K2CuFeCl6 in Fm-3m by r2SCAN+U => dNN(Fe–Cl) 2.42 Å, dNN(Cu–Cl) 2.47 Å, dNN(K–Cl) 3.46 Å
Li5Ni4FeO10 in C2/m by r2SCAN+U => dNN(Ni–O) 1.90 Å, dNN(Fe–O) 2.00 Å, dNN(Li–O) 2.06 Å
La5Cu2Ga3Al15 in I4mm by r²SCAN => dNN(Cu–Al) 2.43 Å, dNN(Ga–Al) 2.51 Å, dNN(La–Al) 3.20 Å
KMo2O6F in C2/c by r²SCAN => dNN(Mo–O) 1.69 Å, dNN(Mo–F) 2.21 Å, dNN(K–O) 2.82 Å